Simulation summary

* AlAsP (31.25% P)/InAlP (43.75% In) interface, pseudomorphic on GaAs(110): HSE06 + spin-orbit coupling conduction band offset of In$_{0.4375}$Al$_{0.5625}$P with respect to AlAs$_{0.6875}$P$_{0.3125}$ 0.138 eV